Formula  Symmetry  Method  Result
Al₇Ni₅Ca  Imm2  r²SCAN  dNN(Ni–Al) 2.42 angstrom; dNN(Ca–Al) 2.83 angstrom
Sn₂CrInCl₈  P1̄  HSE  calculated VBM–CBM gap 2.67 eV
BiLa₂K₃S₆  C2/m  r2SCAN+rVV10  dNN(Bi–S) 2.86 angstrom; dNN(La–S) 2.90 angstrom; dNN(K–S) 3.19 angstrom
Ag7Au3Al  P3m1  r²SCAN  N(EF) 0.31 per eV per atom
C₁₇H₁₂BrF₅N₂  P1  r2SCAN+rVV10  splitting of the top two valence bands 0.01 eV
CsPSeS₂  Immm  r2SCAN+rVV10  dNN(P–S) 1.98 angstrom; dNN(P–Se) 2.31 angstrom; dNN(Cs–S) 3.63 angstrom
Cu₃Na₂CsAs₂  R3̄m  r²SCAN  conduction-band effective mass parallel to the ab plane 0.14 m₀; electron effective mass along the c axis 0.83 m₀
CuCe₃SiS₇  P6₃  r²SCAN  Bader partial charge averaged over Ce sites 1.91 e; Bader partial charge averaged over Cu sites 0.40 e; Bader partial charge averaged over Si sites 2.71 e; Bader partial charge averaged over S sites -1.26 e
NbNiRhZn  I-4m2  r²SCAN  interband imaginary permittivity ε″ at 3 eV 23; interband imaginary permittivity ε″ at 5 eV 8.4
BiPd₂Mg₈  C2/m  r²SCAN  calculated electronic band gap Eg with SOC included 0.00 eV
BiPdO3  P21/m  r²SCAN  C11 168 GPa; C12 93.2 GPa; C13 106 GPa; C22 265 GPa; C23 96.1 GPa; C33 278 GPa
Rb3BS3  P21/c  r2SCAN+rVV10  splitting of the top two valence bands 0.00 eV